Computed values

NbV2Te6 (space group C2/m) / GGA-PBEsol / density of states within about 0.4 eV of the Fermi level 0.537 states/eV per atom